CsPbLuF₆ in C2/m / PBE / ΔHf -3.2 eV per atom
KLiN₂ in P4₂/mmc / PBE / ΔHf 0.0 eV per atom
KCo3O6 in P-31m / r2SCAN / ΔHf -1.4 eV per atom
KNiO₂ in P2₁2₁2₁ / r²SCAN+U / ΔHf -1.2 eV per atom
ScMgAg in I4mm / r2SCAN / ΔHf -0.2 eV per atom
K₄GaCr₂F₁₂ in I4₁md / r²SCAN+U / ΔHf -3.0 eV per atom
Li₇Mo₄N₈ in R3̄m / r2SCAN / ΔHf -0.8 eV per atom
Eu(OH)₂ in Pnma / PBE / ΔHf -1.8 eV per atom